Simulation summary

According to LDA, YScPd4Sn2 (11-20) [No. 166] (9.3 Å thin film) has a DOS near E_F (about ±0.2 eV) of 0.597 states/eV per atom.